Computed values

Compound & Symmetry & System & Functional & Remark & Result \\
\hline
TiTaAlC & P-6m2, hexagonal & N atom occupying a C lattice site, on 1 of 8 sublattice sites & hybrid DFT (HSE06) & - & D(E) averaged from about 0.4 eV below to about 0.4 eV above E$_F$ 0.272 states/eV per atom \\
MgZr$_2$ScRu$_2$ & I4mm, tetragonal & - & r²SCAN+rVV10 & - & D(E) averaged from about 0.4 eV below to about 0.4 eV above E$_F$ 0.568 states/eV per atom \\
Ta$_4$Ti$_3$C$_7$ & R3m, rhombohedral & Hf atom occupying a Ti lattice site (site 2 of 3), 16.7% Hf doping & SG4 & - & D(E) averaged from about 0.4 eV below to about 0.4 eV above E$_F$ 0.288 states/eV per atom \\
YCu$_{11}$Zn & P-1, triclinic & neutral B interstitial defect, 26-atom supercell & DFT (r2SCAN) & - & D(E) averaged from about 0.4 eV below to about 0.4 eV above E$_F$ 0.391 states/eV per atom \\
Cu$_6$MnO$_8$ & I4/mmm, tetragonal & Bi atom occupying a Cu lattice site, on 1 of 12 sublattice sites & DFT-PBEsol & - & D(E) averaged from about 0.4 eV below to about 0.4 eV above E$_F$ 0.419 states/eV per atom; near-E$_F$ spin polarization 13.08 %; net magnetic moment of the simulation cell (spin only) 5.942 μB \\
Pd$_2$TeSe$_6$ & P-31m, trigonal & - & DFT (r2SCAN) & - & D(E) averaged from about 0.4 eV below to about 0.4 eV above E$_F$ 0.462 states/eV per atom \\
Sc$_4$IrNiCu$_2$ & R-3m, rhombohedral & Fe atom occupying a Ni lattice site, on 1 of 4 sublattice sites & hybrid DFT (HSE06) & - & D(E) averaged from about 0.4 eV below to about 0.4 eV above E$_F$ 0.513 states/eV per atom \\
IrNi₂PdSi₂ & P4mm & - & DFT (LDA) & - & D(E) averaged from about 0.4 eV below to about 0.4 eV above E$_F$ 0.402 states/eV per atom \\
AgSb$_3$ & R-3m, rhombohedral & neutral N interstitial defect, 52-atom supercell & DFT (r2SCAN) & - & D(E) averaged from about 0.4 eV below to about 0.4 eV above E$_F$ 0.448 states/eV per atom \\
Sr$_3$Ca$_2$Sb$_3$ & P6$_3$/mcm, hexagonal & - & MS0 & - & D(E) averaged from about 0.4 eV below to about 0.4 eV above E$_F$ 0.275 states/eV per atom \\
Hf4MoPd3 & P4/mmm & - & MGGAC & - & D(E) averaged from about 0.4 eV below to about 0.4 eV above E$_F$ 0.850 states/eV per atom \\
NaCl-type indium(III) phosphide & - & Ge atom occupying a P lattice site, on 1 of 16 sublattice sites & AM05 & - & D(E) averaged from about 0.4 eV below to about 0.4 eV above E$_F$ 0.497 states/eV per atom \\
Ti$_2$Co$_3$Al$_3$ & P4mm, tetragonal & neutral vacant Al site (12-fold site), 32-atom supercell & r²SCAN+rVV10 & - & D(E) averaged from about 0.4 eV below to about 0.4 eV above E$_F$ 0.628 states/eV per atom \\
PtNi3GeSi3 & R3 & Sb substituting for Ge, 1 in 4 & r²SCAN+SOC & doubtful: the average over energy may be far from the value at the Fermi level itself, and can even change the other way & D(E) averaged from about 0.4 eV below to about 0.4 eV above E$_F$ 0.301 states/eV per atom \\
BaCa$_3$Al$_8$ & P3m1, trigonal & - & SG4 & - & D(E) averaged from about 0.4 eV below to about 0.4 eV above E$_F$ 0.507 states/eV per atom \\
spinel Mg$_2$VO$_4$ & - & Cl atom occupying an O lattice site, 6.25% Cl doping & DFT-PBEsol & - & D(E) averaged from about 0.4 eV below to about 0.4 eV above E$_F$ 0.361 states/eV per atom; near-E$_F$ spin polarization 99.74 %; net magnetic moment of the simulation cell (spin only) 5 μB; highest spin moment of any atom 1.342 μB \\